Computed values

1. Co2MnAl (P4/mmm, No. 123): hybrid DFT (HSE06) average DOS within approximately ±0.2 eV of the Fermi level 0.365 states/eV per atom, spin polarisation near the Fermi level -32.98 %, maximum site-projected spin moment 3.813 Bohr magnetons